DFT results

Task: estimate the PBEsol ΔSCF on r²SCAN geometries result for the Ca$_{Ga}$–Li$_{i}$ complex in wurtzite gallium nitride (charge 0, atom: Li with 3 N at 1.85 to 1.94 Å and 6 Ga at 2.26 to 2.44 Å, part of the defect) (remark: such values missed their lab check, which had only other elements).
Answer: ΔE$_{B}$(Li 1s) relative to Li_Ga (q = -2) 2.87 eV